- ordered Na0.5Li0.5H2N(010) slab (Fdd2), d_slab = 10.5 Å: HSEsol calculated smallest direct gap 3.572 eV